Simulation summary

Within HSE06 hybrid DFT, ruthenium on the zinc site in wurtzite zinc monoxide (#186) (charge +3, spin 1/2, about Cs symmetry, nucleus: Ru with 5 O at 1.77 to 2.08 Å, part of the defect and with the most spin) (remark: transition-metal guests' couplings missed their lab check; the orbital term is left out, and may be large) is found to have an isotropic ¹⁰¹Ru hyperfine coupling a of 67.9 MHz and an axial ¹⁰¹Ru hyperfine coupling b (A∥ = a + 2b) of 33.5 MHz.
A ruthenium interstitial in m-hafnium(IV) oxide (charge +3, spin 1/2, about Ci symmetry, nucleus: Ru with 6 O at 1.98 to 2.18 Å and 2 Hf at 2.58 Å, part of the defect and with the most spin) was studied in HSE06 hybrid DFT (remark: transition-metal guests' couplings missed their lab check; the orbital term is left out, and may be large), where its isotropic ¹⁰¹Ru hyperfine coupling a equals 83.0 MHz and its axial ¹⁰¹Ru hyperfine coupling b (A∥ = a + 2b) equals 35.5 MHz.
Within HSE06 hybrid DFT, interstitial Ru in diamond cubic Si (Fd-3m) (charge +1, spin 1/2, about D2d symmetry, nucleus: Ru with 10 Si at 2.44 to 2.77 Å, part of the defect and with the most spin) (remark: transition-metal guests' couplings missed their lab check; the orbital term is left out, and may be large) is found to have an isotropic ¹⁰¹Ru hyperfine coupling a of 54.7 MHz and an axial ¹⁰¹Ru hyperfine coupling b (A∥ = a + 2b) of -19.5 MHz.